Computed values

r2SCAN meta-GGA run on Nb2Ni3Cu (P63/mmc) finished: unscreened intraband plasma energy = 2.93 eV, smallest principal Drude plasma energy ħω_p = 2.87 eV, lowest bulk plasmon energy = 16.86 eV, −Re(ε)/Im(ε) at a wavelength of 633 nm = 0.37, percentage of solar radiation absorbed by an opaque slab = 34 %, VLT (10 nm film) = 17 %
r2SCAN meta-GGA run on Zn₆CuSr (P4/mmm, tetragonal) finished: unscreened intraband plasma energy = 6.50 eV, smallest principal Drude plasma energy ħω_p = 5.71 eV, lowest bulk plasmon energy = 11.06 eV, −Re(ε)/Im(ε) at a wavelength of 633 nm = 1.9, percentage of solar radiation absorbed by an opaque slab = 20 %, VLT (10 nm film) = 28 %
r2SCAN meta-GGA run on GaPdBa (C2/m, monoclinic) finished: unscreened intraband plasma energy = 3.48 eV, smallest principal Drude plasma energy ħω_p = 2.21 eV, lowest bulk plasmon energy = 8.99 eV, −Re(ε)/Im(ε) at a wavelength of 633 nm = 0.79, percentage of solar radiation absorbed by an opaque slab = 41 %, VLT (10 nm film) = 44 %
r2SCAN meta-GGA run on RuMn₄Ta₅ (P4/mmm, tetragonal) finished: unscreened intraband plasma energy = 4.04 eV, smallest principal Drude plasma energy ħω_p = 3.40 eV, lowest bulk plasmon energy = 22.38 eV, percentage of solar radiation absorbed by an opaque slab = 44 %, VLT (10 nm film) = 12 %, hyperbolic bandwidth = 0.00 eV
r2SCAN meta-GGA run on AuSn2S (R-3m) finished: unscreened intraband plasma energy = 6.32 eV, smallest principal Drude plasma energy ħω_p = 6.17 eV, lowest bulk plasmon energy = 11.88 eV, −Re(ε)/Im(ε) at a wavelength of 633 nm = 0.30, percentage of solar radiation absorbed by an opaque slab = 31 %, VLT (10 nm film) = 15 %
r2SCAN meta-GGA run on RuCoNb (P6₃/mmc, hexagonal) finished: unscreened intraband plasma energy = 4.24 eV, smallest principal Drude plasma energy ħω_p = 4.02 eV, lowest bulk plasmon energy = 10.09 eV, percentage of solar radiation absorbed by an opaque slab = 39 %, VLT (10 nm film) = 10 %, hyperbolic bandwidth = 0.00 eV
r2SCAN meta-GGA run on Au₄Ag₃Mn (I4/mmm, tetragonal) finished: unscreened intraband plasma energy = 7.54 eV, smallest principal Drude plasma energy ħω_p = 6.78 eV, −Re(ε)/Im(ε) at a wavelength of 633 nm = 1.7, percentage of solar radiation absorbed by an opaque slab = 24 %, VLT (10 nm film) = 42 %, hyperbolic bandwidth = 0.00 eV
r²SCAN+rVV10 run on Ba2Bi (I4/mmm) finished: unscreened intraband plasma energy = 1.91 eV, smallest principal Drude plasma energy ħω_p = 0.53 eV, lowest bulk plasmon energy = 8.97 eV, percentage of solar radiation absorbed by an opaque slab = 66 %, VLT (10 nm film) = 35 %, hyperbolic bandwidth = 0.22 eV
r2SCAN meta-GGA run on AlGa₆Zn₂ (R3, rhombohedral) finished: unscreened intraband plasma energy = 7.30 eV, smallest principal Drude plasma energy ħω_p = 6.93 eV, lowest bulk plasmon energy = 13.63 eV, −Re(ε)/Im(ε) at a wavelength of 633 nm = 1.5, percentage of solar radiation absorbed by an opaque slab = 14 %, VLT (10 nm film) = 10 %
r2SCAN meta-GGA run on Cr₃W₄ (P6/mmm, hexagonal) finished: unscreened intraband plasma energy = 4.46 eV, smallest principal Drude plasma energy ħω_p = 4.26 eV, lowest bulk plasmon energy = 11.00 eV, percentage of solar radiation absorbed by an opaque slab = 36 %, VLT (10 nm film) = 13 %, hyperbolic bandwidth = 0.00 eV
r²SCAN+rVV10 run on La₆Si₂Te₃Se (C2/m, monoclinic) finished: unscreened intraband plasma energy = 3.11 eV, smallest principal Drude plasma energy ħω_p = 2.83 eV, lowest bulk plasmon energy = 0.93 eV, width of the transparency window above the plasmon = 0.00 eV, percentage of solar radiation absorbed by an opaque slab = 66 %, VLT (10 nm film) = 51 %
r2SCAN meta-GGA run on LaCa₂Ba (R3m, rhombohedral) finished: unscreened intraband plasma energy = 1.26 eV, smallest principal Drude plasma energy ħω_p = 0.68 eV, lowest bulk plasmon energy = 8.50 eV, −Re(ε)/Im(ε) at a wavelength of 633 nm = 0.45, percentage of solar radiation absorbed by an opaque slab = 42 %, VLT (10 nm film) = 36 %
r2SCAN meta-GGA run on Sr2Pt4GeAs3 (P-4m2) finished: unscreened intraband plasma energy = 4.27 eV, smallest principal Drude plasma energy ħω_p = 2.90 eV, lowest bulk plasmon energy = 14.88 eV, −Re(ε)/Im(ε) at a wavelength of 633 nm = 0.35, percentage of solar radiation absorbed by an opaque slab = 43 %, VLT (10 nm film) = 40 %
r2SCAN meta-GGA run on Ti₃Hf₂C₄ (C2/m, monoclinic) finished: unscreened intraband plasma energy = 3.53 eV, smallest principal Drude plasma energy ħω_p = 2.55 eV, lowest bulk plasmon energy = 21.18 eV, percentage of solar radiation absorbed by an opaque slab = 52 %, VLT (10 nm film) = 30 %, hyperbolic bandwidth = 0.00 eV
r2SCAN meta-GGA run on NiRhIr (Imm2) finished: unscreened intraband plasma energy = 5.87 eV, smallest principal Drude plasma energy ħω_p = 5.32 eV, −Re(ε)/Im(ε) at a wavelength of 633 nm = 0.89, percentage of solar radiation absorbed by an opaque slab = 21 %, VLT (10 nm film) = 11 %, hyperbolic bandwidth = 0.00 eV
r2SCAN meta-GGA run on Y₂C (P6₃/mmc, hexagonal) finished: unscreened intraband plasma energy = 2.29 eV, smallest principal Drude plasma energy ħω_p = 1.96 eV, lowest bulk plasmon energy = 11.21 eV, percentage of solar radiation absorbed by an opaque slab = 63 %, VLT (10 nm film) = 42 %, hyperbolic bandwidth = 0.00 eV